RPBE//r²SCAN+rVV10 gives the reaction O-H* + VO(OiPr)3 → O-VO(OiPr)2* + iPrOH (first ligand exchange) on α-Al2O3(0001), hydroxylated, 15.3 bridging OH groups/nm² (in-plane supercell area 1.37 nm²) (remark: not checked against measurements) an adsorption energy of the reactant before it reacts (negative values mean binding) of 0.62 eV, a reaction energy from separated reactants to separated products of 0.46 eV, a reaction energy ΔE, separated reactants → separated products, at the most favorable site found of 0.27 eV, an E_rxn with the gaseous product still adsorbed, relative to the separated reactants of 1.38 eV and a ΔE_des of the gaseous product of -0.92 eV.

RPBE//r²SCAN+rVV10 predicts that the etch step (*Ge)SiCl3 + HF(g) → *GeH + SiCl3F(g) (HF breaking the last Si-Ge back bond) on hydrogen-terminated germanium (111) with one Ge-H bond per top-layer atom (A_cell = 1.25 nm²) (remark: not checked against measurements) has a ΔE_ads prior to reaction (< 0 when bound) of 0.00 eV, a reaction energy from separated reactants to separated products of -1.25 eV, an energy of reaction from infinitely separated reactants to surface-bound products prior to desorption of -1.11 eV and an E_des of the gaseous product of -0.14 eV.